Calculated properties

LiAg2Sb (I4/mmm)
functional: r²SCAN
volume: 19 Å³/atom

Ba2ZnSbO6 (Fm-3m)
functional: r2SCAN+rVV10
largest atomic moment: 0.16 μB
magnetisation: 0.09 T
size of the spin polarisation at Fermi level: 99 %
lead of parallel spins over the best other order: 7 meV per magnetic atom

cubic Rh3Fe2NaO8 (P4_332), (100) surface
functional: r2SCAN+U
surface energy: 1.4 J/m2

Cd2ZnAs6 (F222), temperature: 300
functional: r2SCAN+rVV10
lattice thermal conductivity along c at 300 K by the Boltzmann equation in r2SCAN: 3.13 W/(m K)

hexagonal NbRbSe2 (P6_3/mmc)
functional: r2SCAN+rVV10
volume: 24 Å³/atom

monoclinic HfAu2MgS4 (C2/c)
functional: HSEsol
static dielectric constant: 12

hexagonal BeScSi (P6_3/mmc), (10-13) surface
functional: r²SCAN
surface energy: 1.8 J/m2

rhombohedral Sb2TeSe2 (R3m), temperature: 600, bands: hse06, carriers: electrons, doping: 19
functional: AMSET without the carriers' screening of phonons (r2SCAN's bands fitted to HSE06's, with spin-orbit coupling)
rate at which polar phonons scatter electrons in the pure crystal at 600 K: 56.2 per ps
Seebeck coefficient with 10¹⁹ electrons per cm³ at 600 K by AMSET: -143 μV/K

orthorhombic Ga2MgGeN4 (Pmn2_1)
functional: r²SCAN
volume: 12 Å³/atom

orthorhombic AgSi2As3 (Cmc2_1)
functional: HSEsol
net magnetic moment: 0.0 μB/atom

tetragonal Ni2Sr3O6 (I4/mmm)
functional: r²SCAN
formation energy: -2.2 eV/atom

orthorhombic WLuB4 (Pbam), (041) surface
functional: r²SCAN
work function: 4.3 eV

trigonal Ti2Bi2O7 (P3_2)
functional: r2SCANh
calculated band gap: 3.8 eV
measured: Ti2Bi2O7 (pyrochlore, Fd-3m): band gap 2.8 eV (approximate)

cubic AuLiGe2Cl6 (Pa-3)
functional: DD-r2SCANH with spin-orbit coupling
calculated band gap: 5.8 eV

trigonal Cd15Nd4S21 (P31m), gap: own, wavelength: 193, period: 100, width: 30, height: 150
functional: Meep, on r2SCAN with the gap of VASP's r2SCAN
wire-grid extinction ratio at 193 nm: 35.9 dB
wire-grid transmittance at 193 nm: 26 %

orthorhombic InY3Te6 (Cmc2_1)
functional: HSE
calculated least direct gap: 1.62 eV